Simulation summary

| Crystal | System | Functional | Remark | Result |
|---|---|---|---|---|
| Si0.75Ge0.25(001)/SiO2 heterostructure with the Si0.75Ge0.25 epitaxially strained to Si | Ge vacancy (charge 0; 6.3 Å into the Si0.75Ge0.25 from the interface; nearest its centre are Si at 2.0 Å, Si at 2.0 Å and Ge at 2.0 Å) in a stack | PBEsol on HSE06 geometries | atoms' shifts narrowly missed their lab check; one small model of the interface; the alloy is an ordered stand-in | initial-state contribution to the defect-induced Si 2p binding-energy shift ΔE_B of an individual atom 3.6 Å from the defect center (algebraically higher of 2 distinct shifts at that distance) 0.26 eV; defect-induced initial-state Si 2p binding-energy shift for one atom 3.7 Å from the defect center (lower-valued of 2 site types at that distance) -0.17 eV; initial-state contribution to the defect-induced Si 2p binding-energy shift ΔE_B of an individual atom 3.7 Å from the defect center (algebraically higher of 2 distinct shifts at that distance) 0.19 eV; change in Si 2p binding energy on introducing the defect (initial-state model, 2-atom average at 3.8 Å from the defect centre) -0.03 eV; defect-induced Si 2p core-level binding energy shift (initial-state approximation, single atom at 3.9 Å from the defect centre, 3rd highest in value of 3 groups there) -0.19 eV; initial-state defect-induced Si 2p BE shift (mean of 3 atoms, 3.9 Å from the defect's centre, 2nd highest of 3 sorts there) -0.09 eV |
| SiO2 on 4H-SiC(11-20) | O vacancy (charge +2; 2.0 Å into the amorphous SiO2 from the interface; nearest its centre are O at 1.4 Å, Si at 1.8 Å and Si at 2.3 Å) in a stack | PBEsol on HSE06 geometries | atoms' shifts narrowly missed their lab check; one small model of the interface; atoms move off their sites | initial-state Si 2p XPS shift produced by the defect at a single atomic site 2.9 Å from its center 2.08 eV; initial-state O 1s XPS shift produced by the defect at a single atomic site 3.0 Å from its center 1.71 eV; initial-state Si 2p XPS shift produced by the defect at a single atomic site 3.3 Å from its center 1.42 eV; initial-state O 1s XPS shift produced by the defect at a single atomic site 3.5 Å from its center 0.74 eV; defect-induced initial-state O 1s binding-energy shift for one atom 3.6 Å from the defect center (lower-valued of 2 site types at that distance) 1.45 eV; initial-state contribution to the defect-induced O 1s binding-energy shift ΔE_B of an individual atom 3.6 Å from the defect center (algebraically higher of 2 distinct shifts at that distance) 3.58 eV |
| SiO2/Si(001) interface at a compressive biaxial strain of 1.5% | interstitial H (charge -1; 5.1 Å into the amorphous SiO2 from the interface; nearest its centre are H at 0.0 Å, Si at 1.5 Å and O at 2.3 Å) in a stack | PBEsol on HSE06 geometries | atoms' shifts narrowly missed their lab check; one small model of the interface | initial-state Si 2p XPS shift produced by the defect at a single atomic site 3.2 Å from its center -1.06 eV; initial-state Si 2p XPS shift produced by the defect at a single atomic site 3.3 Å from its center -0.60 eV |
| Si(001)–Si4O5N2 interface | interstitial H (charge +1; 5.4 Å into the Si from the interface; nearest its centre are H at 0.0 Å, Si at 1.6 Å and Si at 1.6 Å) in a stack | PBEsol on HSE06 geometries | atoms' shifts narrowly missed their lab check; one small model of the interface | initial-state Si 2p XPS shift produced by the defect at a single atomic site 4.2 Å from its center 0.30 eV |
| Si(001)–HfO2 interface | Si dangling bond (backed by three Si) (charge 0; spin moment 1 μB; 0.7 Å into the Si from the interface; nearest its centre are Si at 0.0 Å, Si at 2.3 Å and Si at 2.3 Å) in a stack | PBEsol on HSE06 geometries | atoms' shifts narrowly missed their lab check; one small model of the interface | initial-state Si 2p XPS shift produced by the defect at a single atomic site 0.0 Å from its center -0.02 eV; defect-induced initial-state Si 2p binding-energy shift for one atom 2.3 Å from the defect center (lower-valued of 2 site types at that distance) 0.01 eV; initial-state contribution to the defect-induced Si 2p binding-energy shift ΔE_B of an individual atom 2.3 Å from the defect center (algebraically higher of 2 distinct shifts at that distance) 0.12 eV; initial-state Si 2p XPS shift produced by the defect at a single atomic site 2.4 Å from its center 0.00 eV; initial-state O 1s XPS shift produced by the defect at a single atomic site 3.2 Å from its center -0.04 eV; initial-state Si 2p XPS shift produced by the defect at a single atomic site 3.4 Å from its center 0.10 eV |